{"formula": "tetragonal BeZnS2", "sg": "P-4m2", "xc": "r2SCAN", "formation energy [eV per atom]": -1.07}
{"formula": "trigonal AuAg2Y3", "sg": "P-3m1", "xc": "r2SCAN", "formation energy [eV per atom]": -0.53}
{"formula": "monoclinic Cr4Ta2Ge3C3", "sg": "C2/c", "xc": "r2SCAN", "formation energy [eV per atom]": -0.20}
{"formula": "monoclinic HgGeP2O8", "sg": "C2/m", "xc": "r2SCAN", "formation energy [eV per atom]": -1.93}
{"formula": "BaZn2As2", "sg": "Fddd", "xc": "r2SCAN+rVV10", "formation energy [eV per atom]": -0.79}
{"formula": "Ba2SiTe5", "sg": "Cm", "xc": "r2SCAN+rVV10", "formation energy [eV per atom]": -1.06}
{"formula": "monoclinic ScAuSrTe3", "sg": "P2_1/m", "xc": "r2SCAN+rVV10", "formation energy [eV per atom]": -1.27}
{"formula": "monoclinic PuTl2CsCl6", "sg": "P2_1/c", "xc": "r2SCAN+U", "formation energy [eV per atom]": -1.92}
{"formula": "Ca(BF4)2", "sg": "C2/m", "xc": "r2SCAN+rVV10", "formation energy [eV per atom]": -3.44}
{"formula": "tetragonal Zn4La5Ge", "sg": "P4/mmm", "xc": "r2SCAN", "formation energy [eV per atom]": -0.41}
{"formula": "monoclinic Zn4P6Se18", "sg": "C2/m", "xc": "r2SCAN+rVV10", "formation energy [eV per atom]": -0.28}
{"formula": "monoclinic Sr7O13B4", "sg": "C2/c", "xc": "r2SCAN", "formation energy [eV per atom]": -3.04}